Within rev-vdW-DF2 on r2SCAN+rVV10 geometries, free-standing pristine h-BN monolayer with one Y adatom (remark: not checked against measurements) is found to have a penetration barrier through the sheet from the landing site of 5.86 eV.
Within rev-vdW-DF2 on r2SCAN+rVV10 geometries, one Na atom on suspended single-layer 1H-WSe2 with a vacancy cluster of one W plus three nearest-neighbour Se atoms, cut from the top face (remark: not checked against measurements; leaving the opening costs more) is found to have a through-sheet diffusion barrier from above, starting at the landing site of 1.15 eV and an out-of-plane diffusion barrier across the sheet from the bottom side, from the landing site of 1.09 eV.
Within rev-vdW-DF2 on r2SCAN+rVV10 geometries, lone titanium atom on a free-standing one-layer 1T-PtS2 membrane with two S vacancies, one in each face and as near each other as possible (remark: not checked against measurements; may not be converged; the empty opening is metastable; a trap on the path costs more to leave) is found to have a penetration barrier through the sheet from the landing site of 0.30 eV.
single Ru atom on unsupported graphene with a six-carbon hole (one ring) functionalized with F, one per rim atom on all 6 rim atoms was studied in rev-vdW-DF2 on r2SCAN+rVV10 geometries (remark: not checked against measurements; a trap on the path costs more to leave; the highest hop lies on one face, not in the crossing), where its penetration barrier through the sheet from the landing site equals 1.14 eV.
Within r2SCAN+rVV10, one K atom on free-standing pristine monolayer 1T-SnS2 (remark: not checked against measurements; may not be converged) is found to have a penetration barrier through the sheet from the landing site of 5.22 eV.
a single Cs atom on freestanding graphene containing a 21.8° tilt grain boundary composed of 5-7 rings was studied in HSE06+rVV10 on r2SCAN+rVV10 geometries (remark: not checked against measurements; assumes that the spin changes freely), where its penetration barrier through the sheet from the landing site equals 16.66 eV.
Within rev-vdW-DF2 on r2SCAN+rVV10 geometries, single Ni atom on freestanding single-vacancy (SV) graphene, one C atom removed (remark: not checked against measurements; leaving the opening costs more) is found to have a penetration barrier through the sheet from the landing site of 1.93 eV.
single Cu atom on suspended 1H-MoS2 monolayer with a nearest opposite-face pair of S vacancies at 4% biaxial tension was studied in r2SCAN+rVV10 (remark: not checked against measurements; leaving the opening costs more), where its penetration barrier through the sheet from the landing site equals 0.83 eV.
Within rev-vdW-DF2 on r2SCAN+rVV10 geometries, single Ru atom on a freestanding h-BN sheet, one layer thick, with one N atom removed (remark: not checked against measurements; leaving the opening costs more) is found to have a through-sheet diffusion barrier from above, starting at the landing site of 3.90 eV and an out-of-plane diffusion barrier across the sheet from the bottom side, from the landing site of 3.90 eV.
one In atom on free-standing graphene with a divacancy was studied in HSE06+rVV10 on r2SCAN+rVV10 geometries (remark: not checked against measurements; a trap on the path costs more to leave; leaving the opening costs more), where its penetration barrier through the sheet from the landing site equals 0.83 eV.
single Bi atom on freestanding 1H-WSe2 monolayer with two adjacent Se vacancies in the top Se layer was studied in rev-vdW-DF2 on r2SCAN+rVV10 geometries (remark: not checked against measurements), where its through-sheet diffusion barrier from above, starting at the landing site equals 6.40 eV and its out-of-plane diffusion barrier across the sheet from the bottom side, from the landing site equals 3.62 eV.
Within r2SCAN+rVV10, isolated Mg atom on defective free-standing ML GaSe (one V_Se, upper face) (remark: not checked against measurements; a trap on the path costs more to leave; from below, a trap on the path costs more to leave; leaving the opening costs more) is found to have a through-sheet diffusion barrier from above, starting at the landing site of 0.71 eV and an out-of-plane diffusion barrier across the sheet from the bottom side, from the landing site of 0.52 eV.
one Bi adatom on free-standing 1L 1H-MoS2 with one substitutional Re (Re_Mo) was studied in HSE06+rVV10 on r2SCAN+rVV10 geometries (remark: not checked against measurements; assumes that the spin changes freely), where its penetration barrier through the sheet from the landing site equals 5.98 eV.
Within RPBE on r2SCAN+rVV10 geometries, one V atom on free-standing graphene with a single C vacancy whose 3 rim atoms are replaced by N (remark: not checked against measurements; leaving the opening costs more) is found to have a penetration barrier through the sheet from the landing site of 2.47 eV.
isolated Hf atom on substrate-free 1H-MoS2 single layer with a through-thickness S divacancy, one S atom missing from each face at the same lateral site was studied in RPBE on r2SCAN+rVV10 geometries (remark: not checked against measurements), where its penetration barrier through the sheet from the landing site equals 4.17 eV.
Hf single atom on defective free-standing 1H-WSe2 monolayer with one missing W atom was studied in r2SCAN+rVV10 (remark: not checked against measurements; the atom falls into the opening, which then holds it; a hop in from further out wasn't calculated; leaving the opening costs more), where its through-sheet diffusion barrier from above, starting at the landing site equals 0.00 eV and its out-of-plane diffusion barrier across the sheet from the bottom side, from the landing site equals 0.00 eV.
single copper adatom on a suspended pristine graphene membrane was studied in HSE06+rVV10 on r2SCAN+rVV10 geometries (remark: not checked against measurements), where its penetration barrier through the sheet from the landing site equals 9.47 eV.
Fe adatom on free-standing single-layer 1H-MoS2 containing three empty S columns about one ring was studied in HSE06+rVV10 on r2SCAN+rVV10 geometries (remark: not checked against measurements; assumes that the spin changes freely; leaving the opening costs more), where its penetration barrier through the sheet from the landing site equals 1.90 eV.
one Al atom on suspended single-layer 1H-MoSe2 with one O substituting for Se on the upper side was studied in RPBE on r2SCAN+rVV10 geometries (remark: not checked against measurements), where its through-sheet diffusion barrier from above, starting at the landing site equals 2.91 eV and its out-of-plane diffusion barrier across the sheet from the bottom side, from the landing site equals 2.23 eV.
Within rev-vdW-DF2 on r2SCAN+rVV10 geometries, one Ga atom on a substrate-free 1T-TiS2 single layer with an isolated S vacancy in the upper atomic plane of S (remark: not checked against measurements) is found to have a through-sheet diffusion barrier from above, starting at the landing site of 2.35 eV and an out-of-plane diffusion barrier across the sheet from the bottom side, from the landing site of 2.35 eV.
Within RPBE on r2SCAN+rVV10 geometries, one Rh atom on free-standing monolayer 1H-WS2 with a vacancy of one W and three of its S neighbours (cut from the upper face) (remark: not checked against measurements; leaving the opening costs more) is found to have a through-sheet diffusion barrier from above, starting at the landing site of 1.15 eV and an out-of-plane diffusion barrier across the sheet from the bottom side, from the landing site of 1.15 eV.
one Cu atom on free-standing monolayer 1T-HfSe2 with two Se vacancies, one in each face and as close as they can be was studied in rev-vdW-DF2 on r2SCAN+rVV10 geometries (remark: not checked against measurements; the empty opening is metastable; leaving the opening costs more), where its penetration barrier through the sheet from the landing site equals 0.51 eV.
Within r2SCAN+rVV10, one Ru atom on free-standing pristine monolayer 1T-PtSe2 (remark: not checked against measurements; may not be converged; a trap on the path costs more to leave) is found to have a penetration barrier through the sheet from the landing site of 0.51 eV.
Within HSE06+rVV10 on r2SCAN+rVV10 geometries, one Ru atom on a perfect GaS monolayer without a substrate (remark: not checked against measurements; a trap on the path costs more to leave; the highest hop lies on one face, not in the crossing) is found to have a penetration barrier through the sheet from the landing site of 0.03 eV.